DFT results

tetragonal Li$_2$CdTiTe$_4$ (space group I$\bar{4}$2m) was studied in r2SCAN+rVV10, where its total magnetic moment per atom equals 0.00 μB per atom.

Within r2SCAN+U, orthorhombic Li$_4$Fe$_3$CrO$_8$ (space group Pmma) is found to have a total magnetic moment per atom of 0.75 μB per atom.

rhombohedral Y$_5$Zr$_3$N$_8$ (space group R$\bar{3}$m) was studied in r²SCAN, where its total magnetic moment per atom equals 0.00 μB per atom.

Within HSE06+D3, tetragonal TiZnSb$_2$ (space group I$\bar{4}$2d) is found to have a total magnetic moment per atom of 0.00 μB per atom.

Within r²SCAN, trigonal Li$_3$In$_3$Ga$_2$Nb$_4$O$_8$ (space group P$\bar{3}$) is found to have a total magnetic moment per atom of 0.00 μB per atom.

Within r²SCAN, monoclinic SrZnBeO$_3$ (space group Cc) is found to have a total magnetic moment per atom of 0.00 μB per atom.

Within r2SCAN+rVV10, monoclinic Rb$_3$Gd$_2$ScO$_6$ (space group C2/m) is found to have a total magnetic moment per atom of 0.00 μB per atom.

cubic Ni$_2$TiGe (space group Fm$\bar{3}$m) was studied in r²SCAN, where its total magnetic moment per atom equals 0.00 μB per atom.

tetragonal HoHfPt$_6$ (space group P4/mmm) was studied in r²SCAN (remark: 4f moments left out), where its total magnetic moment per atom equals 0.00 μB per atom.

Within r²SCAN, hexagonal NaHfW$_3$Si$_8$N$_{16}$ (space group P$\bar{6}$m2) is found to have a total magnetic moment per atom of 0.00 μB per atom.

Within r²SCAN, orthorhombic Cu$_5$Sb$_4$Te$_5$ (space group Imm2) is found to have a total magnetic moment per atom of 0.00 μB per atom.

Within r²SCAN, hexagonal Sm$_{23}$Mg$_4$Pt$_7$ (space group P6$_3$mc) (remark: 4f moments left out) is found to have a total magnetic moment per atom of 0.05 μB per atom.

Within r²SCAN, orthorhombic Pb$_2$BiVO$_6$ (space group Cmc2$_1$) is found to have a total magnetic moment per atom of 0.00 μB per atom.

Within PBEsol, tetragonal CsV$_{14}$S$_4$ (space group P4/mmm) is found to have a total magnetic moment per atom of 0.00 μB per atom.

Rb2NiTeO6 (space group P-3m1) was studied in r2SCAN+U, where its total magnetic moment per atom equals 0.00 μB per atom.

SbSiN (space group Pca21) was studied in r²SCAN, where its total magnetic moment per atom equals 0.00 μB per atom.

Si6Se (space group Cmcm) was studied in r2SCAN+rVV10, where its total magnetic moment per atom equals 0.00 μB per atom.

Within r²SCAN, rhombohedral Ba$_8$NiTa$_{16}$O$_{24}$(PO$_3$)(PO$_4$)$_{15}$ (space group R3) is found to have a total magnetic moment per atom of 0.00 μB per atom.

monoclinic Ba$_2$Sr$_2$HfZr$_3$O$_{12}$ (space group Pc) was studied in r²SCAN, where its total magnetic moment per atom equals 0.00 μB per atom.

GdBi31O16Se32 (space group P1) was studied in r2SCAN+rVV10 (remark: the magnetic order is undecided), where its total magnetic moment per atom equals 0.09 μB per atom.

Within r²SCAN, monoclinic Y$_2$CrO$_6$ (space group P2$_1$/m) is found to have a total magnetic moment per atom of 0.00 μB per atom.

Within r²SCAN, hexagonal Ta$_2$NbC$_3$ (space group P6$_3$/mmc) is found to have a total magnetic moment per atom of 0.00 μB per atom.

Within r²SCAN, hexagonal CsTh$_4$Al$_3$Si$_7$ (space group P$\bar{6}$m2) is found to have a total magnetic moment per atom of 0.00 μB per atom.

Ti3N2 (space group Fddd) was studied in r²SCAN, where its total magnetic moment per atom equals 0.00 μB per atom.

CaNbO3 (space group Pnma) was studied in PBEsol, where its total magnetic moment per atom equals 0.00 μB per atom.

tetragonal ZnIn(PO$_4$)(SO$_4$) (space group I$\bar{4}$m2) was studied in r²SCAN, where its total magnetic moment per atom equals 0.00 μB per atom.

trigonal AuBr (aurous bromide) (space group P3$_2$21) was studied in HSE06+D3, where its total magnetic moment per atom equals 0.00 μB per atom.

cubic CaLaPb$_6$ (space group Fm$\bar{3}$m) was studied in r²SCAN, where its total magnetic moment per atom equals 0.00 μB per atom.

Within r²SCAN, rhombohedral Ge$_5$V$_6$O$_{25}$ (space group R$\bar{3}$) is found to have a total magnetic moment per atom of 0.00 μB per atom.

tetragonal SrFeSi$_4$O$_{10}$ (space group P4/ncc) was studied in r2SCAN+U (remark: the magnetic order is undecided), where its total magnetic moment per atom equals 0.25 μB per atom.

tetragonal Ba$_4$Cu$_2$OSe$_2$F$_4$ (space group P$\bar{4}$m2) was studied in r²SCAN, where its total magnetic moment per atom equals 0.00 μB per atom.

LiB20N20 (space group P2/m) was studied in r2SCAN+D4, where its total magnetic moment per atom equals 0.00 μB per atom.